Computed values

optB86b-vdW predicts that the (001) facet of monoclinic IrInO4 (P2/c) (10.6 Å thick film) has a calculated band gap of 0.00 eV.
r2SCAN predicts that trigonal Ta5VC3 (P3m1) has a lattice constant a of 3.082 Å and a lattice constant c of 14.60 Å.
HSE06 predicts that the (010) facet of monoclinic Si2GeN4 (P2_1/m) (5.9 Å thick film) has a calculated smallest direct gap of 2.913 eV.
PBEsol predicts that the (10-10) facet of hexagonal Cu3Sn2Bi (P6_3/mmc) (7.3 Å thick film) has a calculated band gap of 0.00 eV.
r2SCAN+rVV10 gives a Mo_Sn center in trigonal IrSn (P-3m1) (1 out of 18) a substitution energy of 1.40 eV.
HSE06 gives a Ni_Rh center in rhombohedral La6RhCo (R-3) (1 out of 4) a density of states within about 0.4 eV of the Fermi level of 0.908 states/eV per atom.
r2SCAN predicts that a sheet of triclinic NbReS4 (P-1) (1-layer) has an electron affinity of 5.87 eV.
HSE06 gives a neutral Sc vacancy in YScInAl (P4mm) (32-atom cell) a density of states within about 0.4 eV of the Fermi level of 0.445 states/eV per atom.
r2SCAN gives orthorhombic NbRuFePt (Pmmm) a lattice constant a of 3.723 Å, a lattice constant b of 3.829 Å and a lattice constant c of 4.091 Å.
HSE06@PBE predicts that orthorhombic MgZnSiO4 (Imma) has a calculated band gap of 4.82 eV.
rVV10 predicts that a Sb_Ni center in rhombohedral NiSe (R-3m) (1 out of 14) has a substitution energy of 1.24 eV.
TM predicts that monoclinic Zr2TiSnTe8 (P2/m) has a density of states within about 0.4 eV of the Fermi level of 0.426 states/eV per atom.
r2SCAN predicts that an Ag_Pt center (next to 4 Mg and 8 Pt) in tetragonal MgPt6Bi (P4/mmm) (1 out of 24) has a lattice constant a of 4.012 Å, a lattice constant c of 8.150 Å, a mean distance from the doped site to its 12 nearest neighbours of 2.812 Å and a change in volume per atom of 0.415 %.
r2SCAN gives the (110) facet of orthorhombic TiNbSi4 (F222) (6.2 Å thick film) a density of states within about 0.2 eV of the Fermi level of 0.573 states/eV per atom.
r2SCAN gives a neutral Sc interstitial in Sc4GeSe3 (I4/mmm) (32-atom cell, from the pure elements) a formation energy of 4.64 eV.
r2SCAN+D3(BJ)-ATM gives a Ga_Al center in Zr3AlC2 MAX phase (1 out of 6) a substitution energy of -0.34 eV.
HSE06 predicts that the (100) surface of Ni4ZnAl (C2/m) (11.5 Å film) (remark: doubtful: it includes the strain energy of another functional's geometry) has a surface energy of 2.02 J/m².
WC predicts that a H_i⁰ center in rhombohedral Zr6CI12 (R-3) (38 atoms per supercell) (remark: doubtful: the moment doesn't fit the electron count, so bands are partly filled on this k-mesh) has a net spin moment of the cell of 0.880 μB and a largest spin moment on one atom of 0.127 μB.
r2SCAN predicts that a neutral Fr vacancy in Fr2PtH4 (I4/mmm) (28-atom cell, from the pure elements) has a formation energy of 3.84 eV.
HSE06 predicts that tetragonal MgMnSi (P4/nmm) has a calculated band gap of 0.00 eV.
PBEsol predicts that the (110) facet of tetragonal IrCuO4 (I4_1md) (6.6 Å thick film) has a surface energy of 1.41 J/m².
r2SCAN gives the (110) surface of SrY4Rh5 (P4/mmm) (7.2 Å film) a mean distance to the nearest neighbour of 2.868 Å, a distance between the film's outermost nuclei of 5.765 Å and a shortest distance between two atoms of 2.706 Å.
TASK predicts that tetragonal Rb2NaHgF6 (I4/m) (remark: doubtful: the average over energy may be far from the value at the Fermi level itself, and can even change the other way) has a density of states within about 0.4 eV of the Fermi level of 0.526 states/eV per atom.
SG4 predicts that a Hf_La center (site 3 of 3) in monoclinic BaLa5Sb6 (C2/m) (1 out of 15) (remark: doubtful: it includes the strain energy of another functional's geometry) has a substitution energy of 1.33 eV.